DFT results

antiperovskite Ca3NSb; PBE; B_0: 58 GPa
Sr2K5Sb3 [I4/mmm, tetragonal]; PBEsol; B_0: 17 GPa
SnSiGe2 [P-4m2]; PBE; B_0: 57 GPa
GaAl2In2Y3N8 [Cm, monoclinic]; PET-OMAD-S (machine-learned potential); B_0: 152 GPa